Bi4As2Se3 (P-3m1), Ge_As defect, 1 in 8
functional: r2SCAN+D3(BJ)
lattice parameter a: 4.153 Å
c-axis length: 16.61 Å
mean distance between the dopant and its 6 nearest neighbours: 2.940 Å
ΔV/V (per-atom volumes): -1.136 %

CuGaAl (P4/nmm), (100)-oriented surface, 10.2 Å film
functional: SevenNet-0 (machine-learned potential)
E_surf: 0.82 J/m²

Sc3Hf2ZrN6 (C2/m), Sc_Hf^0 defect, 36-atom cell, from the pure elements
functional: LDA
remark: doubtful: it includes the strain energy of another functional's geometry
E_f: -0.41 eV

Ni2AuIn2 (P4/mbm), (100)-oriented surface, 10.3 Å film
functional: HSE06
theoretical VBM–CBM gap: 0.00 eV

Hf2Pt2GaBi (I-42d)
functional: r2SCAN+D3(BJ)-ATM
formation energy from the elements: -0.92 eV/atom

Lu4Rh7Ge6 (Im-3m), Lu_i^0 defect, 34-atom cell, from the pure elements
functional: MS1
remark: doubtful: it includes the strain energy of another functional's geometry
E_f: 4.04 eV

Zr3Ag5 (P4/mmm), (110) surface, 4.7 Å film
functional: r2SCAN
theoretical VBM–CBM gap: 0.00 eV

Cd5Zn3S3Se5 (P3m1)
functional: PET-MAD-S 1.6 (machine-learned potential)
C44: 15.61 GPa
Poisson's ratio (Hill): 0.351

CsCl-type IrAl, Ni_Ir defect, 1 in 16
functional: LDA
remark: doubtful
mean density of states in a window of roughly ±0.4 eV centred on EF: 0.299 states/eV per atom

Fe2O3, (100) film, about 10 Å thick, with V for the outermost Fe
functional: r2SCAN
remark: doubtful
EA: 4.69 eV

Ti3CrN4 (R-3m)
functional: PBEsol
lattice parameter a: 2.973 Å
c-axis length: 28.41 Å

Y2Mn3NiSi4 (P-4m2)
functional: r2SCAN
cell volume per atom: 15.8 Å³/atom

RbNaCuSb (P21/m)
functional: HSE06
hole conductivity effective mass (directional harmonic mean): 0.388 mₑ

Pd2CuSn (P4/mmm), Cu_Sn^0 defect, 32-atom cell
functional: PBEsol
mean density of states in a window of roughly ±0.4 eV centred on EF: 0.394 states/eV per atom

xifengite (Fe5Si3), Rh_Si defect, 16.7% Rh
functional: BLYP
mean density of states in a window of roughly ±0.4 eV centred on EF: 0.886 states/eV per atom
spin polarisation in the vicinity of the Fermi level: -37.27 %
cell spin magnetic moment: 19.59 Bohr magnetons
highest spin magnetic moment among all atomic sites: 2.584 Bohr magnetons

LaRuZn (P-62m), (10-10)-oriented surface, 18.0 Å film
functional: PBEsol
work function Φ: 2.94 eV

CuBiIn4Se8 (R3m), Vac_In^0 defect (4-fold site), 28-atom cell
functional: r2SCAN
remark: doubtful: the moment doesn't fit the electron count, so bands are partly filled on this k-mesh
cell spin magnetic moment: 0.793 Bohr magnetons
highest spin magnetic moment among all atomic sites: 0.140 Bohr magnetons

Zr3CoNi2Al3, (10-10) film, about 12 Å thick (on the ordered crystal's own axes), with Fe for the outermost Ni
functional: PBEsol
mean density of states in a window of roughly ±0.2 eV centred on EF: 0.969 states/eV per atom
spin polarisation in the vicinity of the Fermi level: -2.89 %
highest spin magnetic moment among all atomic sites: 0.281 Bohr magnetons

VNi5, (110)-oriented film, about 9 Å thick ({311} on the underlying cubic axes)
functional: vdW-DF2
mean density of states in a window of roughly ±0.2 eV centred on EF: 0.997 states/eV per atom

Cu2TlInS4 (I-4), Si_Tl defect, 1 in 4
functional: MACE-MPA-0 (machine-learned potential)
substitution energy E_sub: -0.42 eV

Pt3NiO8, Vac_O^0 defect (next to 1 Ni and 2 Pt) in a sheet, 36-atom cell
functional: BEEF-vdW
ionization energy: 7.43 eV

ZrPd6Ga (P4/mmm), Cu_Pd defect (next to 2 Ga, 8 Pd and 2 Zr), 1 in 24
functional: PBEsol
substitution energy E_sub: 0.34 eV

Sn4S7Te (Pm), Vac_Sn^0 defect (site 4 of 4), 24-atom cell
functional: r2SCAN+SOC
mean density of states in a window of roughly ±0.4 eV centred on EF: 0.049 states/eV per atom

Ta2NbRu (Fm-3m), neutral Ru vacancy, 32-atom cell, from the pure elements
functional: SevenNet-l3i5 (machine-learned potential)
E_f: 3.81 eV

IrNi2 (I4/mmm), Cu_Ni defect, 1 in 18
functional: HSE06
mean density of states in a window of roughly ±0.4 eV centred on EF: 0.887 states/eV per atom

Co2AgAl (P3m1)
functional: PBEsol
mean density of states in a window of roughly ±0.2 eV centred on EF: 0.805 states/eV per atom
⟨vF⟩: 2.904 10⁵ m/s
spin polarisation in the vicinity of the Fermi level: -48.19 %
Voigt–Reuss–Hill shear modulus: 56.86 GPa
Young's modulus (Voigt–Reuss–Hill average): 151.8 GPa
C11: 230.0 GPa

Zr4Ti3N7 (P-1), neutral Zr-on-Ti antisite (site 1 of 2), 28-atom cell, from the pure elements
functional: PBEsol
E_f: 0.01 eV

Nb13W3 (Amm2)
functional: HSE06
mean density of states in a window of roughly ±0.4 eV centred on EF: 0.998 states/eV per atom

YInO3 (P63cm), As substituting for In, 1 in 6
functional: r2SCAN
substitution energy E_sub: 2.65 eV

B2 LaTl, Vac_La^0 defect, 32-atom cell
functional: vdW-DF3-opt2
mean density of states in a window of roughly ±0.4 eV centred on EF: 0.906 states/eV per atom

In3GaAl4As8 (Cm), Ga_As^0 defect (site 2 of 8), 32-atom cell
functional: PBEsol
remark: doubtful
cell spin magnetic moment: 0.192 Bohr magnetons
highest spin magnetic moment among all atomic sites: 0.021 Bohr magnetons

Ag4Cu3Ni2 (C2/m)
functional: r2SCAN
volumetric mass density: 9.880 g/cm^3
average nearest-neighbour interatomic distance: 2.540 Å
lattice parameter a: 9.519 Å
b-axis lattice constant: 2.823 Å
c-axis length: 9.896 Å
conventional unit cell angle β: 110.8 degrees